First-principles data

## Nb5WC2N4 (#156), B-for-N substitution (site 4 of 4), on 1 of 16 sublattice sites
DFT (r2SCAN) results
cell parameter a: 2.970 Å
lattice parameter c: 17.23 Å
⟨d⟩ from the doped site to its 6 NNs: 2.251 Å
volumetric strain based on volume per atom: 0.653 %

## Cs2BaCdAs2 (P-4m2)
DFT (r2SCAN) results
cell parameter a: 5.191 Å
lattice parameter c: 8.533 Å
density: 4.805 g/cm³
average nearest-neighbor distance: 3.323 Å
mean Ba–neighbor distance (4 nearest neighbors): 3.106 Å